Simulation summary

Co–Fe–B glass (56 at.% Co, 23 at.% Fe and 21 at.% B) / r2SCAN meta-GGA (remark: a learned potential made the glass) / harmonic heat capacity (100 K): 0.227 J/(g K) / harmonic heat capacity (150 K): 0.324 J/(g K) / harmonic heat capacity (200 K): 0.384 J/(g K) / harmonic heat capacity (250 K): 0.421 J/(g K) / harmonic heat capacity (300 K): 0.446 J/(g K) / harmonic heat capacity (400 K): 0.474 J/(g K)
TaTiGeOx glass (Ta:Ti:Ge = 76:14:10) / r2SCAN with HSE06's shift (remark: a learned potential made the glass) / calculated Tauc gap: 4.465 eV / refractive index at 633 nm: 2.149